Formula; System; Theory; In-O distance (bond that the reaction forms) [Å]; In-O Mayer bond order (bond that the reaction forms)
reactant complex of the gas-phase ligand exchange Al(CH3CH(CH3)O)(CH3)2 + In(CH3)3 → Al(CH3)3 + In(CH3CH(CH3)O)(CH3)2; singlet; ωB97X-D3(BJ); 3.54; 0.00